Calculations on an N atom (in C2CoNO3; bonded to O and Co) of the adsorbed product of the step Co(CO)3(NO) → Co(CO)2(NO)* + CO on (101) surface of α-cristobalite SiO2 with a single-silanol density of 4.9 nm⁻² (areal coverage of 0.61 per square nanometer) with PBEsol ΔSCF on r²SCAN+rVV10 geometries (remark: not checked against measurements; the product may have lower forms) yield a core-level N 1s binding-energy shift (relative to N bonded to O and Co in gaseous Co(CO)3(NO)) of -1.35 eV.
With r²SCAN ΔSCF on r²SCAN+rVV10 geometries, we obtain for an N atom (in C8H24N4Ta; bonded to 2 C and Ta; N-C 1.44 Å, N-Ta 2.07 Å) of reacted Ta(NMe2)5 (split into C8H24N4Ta (on Ru) and C2H6N (on Ru)) on adsorbate-free Ru (0001) facet (areal coverage of 0.99 per square nanometer) (remark: not checked against measurements; other products may be lower; the hole is probably overscreened in this small cell; a charge-transfer final state, so the main line may lie higher) a core-level N 1s binding-energy shift (relative to N bonded to 2 C and Ta in gaseous Ta(NMe2)5, a mean over 5 such atoms, after adding the adsorbate-free surface's work function) of 0.13 eV and a final-state (screening) part of the N 1s shift (relative to N bonded to 2 C and Ta in gaseous Ta(NMe2)5, a mean over 5 such atoms, after adding the adsorbate-free surface's work function) of -1.62 eV.
With r²SCAN ΔSCF on r²SCAN+rVV10 geometries, we obtain for an N atom (in C6H20N4Ta; bonded to 2 C and Ta; one of 3 alike) of the adsorbed product of the step N-Ta(NMe2)4* + NH3 → N-Ta(NH2)(NMe2)3* + HNMe2 (earlier: Ta(NMe2)5 binds at N-H and loses NMe2 as HNMe2) on β-Si3N4(0001) termination carrying 6.0 NH2 + 6.0 NH per nm² (areal coverage of 0.67 per square nanometer) (remark: not checked against measurements; the product may have lower forms) a core-level N 1s binding-energy shift (relative to N bonded to 2 C and Ta in gaseous Ta(NMe2)5, a mean over 5 such atoms) of -0.91 eV, an initial-state part of the N 1s shift (relative to N bonded to 2 C and Ta in gaseous Ta(NMe2)5, a mean over 5 such atoms) of -0.14 eV and a final-state (screening) part of the N 1s shift (relative to N bonded to 2 C and Ta in gaseous Ta(NMe2)5, a mean over 5 such atoms) of -0.77 eV.